First-principles data

Ga2AlAsBi2 (P3m1)
functional: PET-MAD-S 1.6 (machine-learned potential)
shear modulus (Hill average): 27.46 GPa
Young's modulus (Hill average): 69.19 GPa
elastic constant C11: 86.50 GPa
elastic constant C12: 29.42 GPa
elastic constant C13: 25.55 GPa
elastic constant C33: 98.22 GPa

Al4P2AsSb (Pmm2)
functional: PET-MAD-S 1.6 (machine-learned potential)
shear modulus (Hill average): 38.86 GPa
Young's modulus (Hill average): 97.72 GPa
Poisson's ratio (Hill average): 0.257
Vickers hardness (empirical estimate): 5.868 GPa
longitudinal speed of sound in a polycrystal: 6.018 km/s
transverse speed of sound in a polycrystal: 3.440 km/s

KAgZnSeS (P-1)
functional: PET-MAD-S 1.6 (machine-learned potential)
shear modulus (Hill average): 8.91 GPa
Young's modulus (Hill average): 23.65 GPa
Poisson's ratio (Hill average): 0.328
longitudinal speed of sound in a polycrystal: 2.884 km/s
transverse speed of sound in a polycrystal: 1.460 km/s
elastic Debye temperature: 165.1 K

InAlBAs3 (Cm)
functional: PET-OMAD-S (machine-learned potential)
shear modulus (Hill average): 40.42 GPa
Young's modulus (Hill average): 102.8 GPa
Poisson's ratio (Hill average): 0.271
Vickers hardness (empirical estimate): 6.104 GPa
longitudinal speed of sound in a polycrystal: 5.074 km/s
transverse speed of sound in a polycrystal: 2.842 km/s

Mg-Sc-Cu-Sn compound MgScCuSn (F-43m)
functional: SOGGA11
shear modulus (Hill average): 22.85 GPa
Young's modulus (Hill average): 61.02 GPa
elastic constant C11: 80.82 GPa
elastic constant C12: 52.26 GPa
elastic constant C44: 31.30 GPa
Drude plasma energy (mean over directions): 3.593 eV

Mg-La-Ga compound MgLa4Ga (P4/mmm)
functional: PET-MAD-S 1.6 (machine-learned potential)
shear modulus (Hill average): 10.85 GPa
Young's modulus (Hill average): 28.96 GPa
elastic constant C11: 48.44 GPa
elastic constant C12: 37.12 GPa
elastic constant C13: 28.04 GPa
elastic constant C33: 25.00 GPa

thallium lithium iridium chloride (Tl2LiIrCl6) (I4/m)
functional: PET-MAD-S 1.6 (machine-learned potential)
shear modulus (Hill average): 9.70 GPa
Young's modulus (Hill average): 26.14 GPa
elastic constant C11: 48.39 GPa
elastic constant C12: 14.54 GPa
elastic constant C13: 24.52 GPa
elastic constant C33: 32.82 GPa

Cd3Zn2S4Te (R3m)
functional: DFT-PBEsol
shear modulus (Hill average): 20.73 GPa
Young's modulus (Hill average): 55.83 GPa
elastic constant C11: 93.06 GPa
elastic constant C12: 44.96 GPa
elastic constant C13: 41.16 GPa

cadmium lead bromide (CdPbBr6) (R-3)
functional: DFT-PBEsol
shear modulus (Hill average): 9.42 GPa
Young's modulus (Hill average): 24.37 GPa
elastic constant C11: 27.63 GPa
elastic constant C12: 10.47 GPa
elastic constant C13: 16.81 GPa

Ge5S4Te (C2/m)
functional: PET-OMAD-S (machine-learned potential)
shear modulus (Hill average): 35.36 GPa
Young's modulus (Hill average): 88.09 GPa
Poisson's ratio (Hill average): 0.246
longitudinal speed of sound in a polycrystal: 4.568 km/s
transverse speed of sound in a polycrystal: 2.652 km/s
elastic Debye temperature: 320.4 K

Zn7Rh (Fm-3m)
functional: PET-OMat-S (machine-learned potential)
shear modulus (Hill average): 34.57 GPa
Young's modulus (Hill average): 93.59 GPa
elastic constant C11: 131.1 GPa
elastic constant C12: 94.29 GPa
elastic constant C44: 52.65 GPa
Poisson's ratio (Hill average): 0.354

V-W-Ir-Pt compound VWIrPt (Pmmm)
functional: PET-OMat-S (machine-learned potential)
shear modulus (Hill average): 150.5 GPa
Young's modulus (Hill average): 383.9 GPa
Poisson's ratio (Hill average): 0.275
longitudinal speed of sound in a polycrystal: 5.253 km/s
transverse speed of sound in a polycrystal: 2.925 km/s
elastic Debye temperature: 396.1 K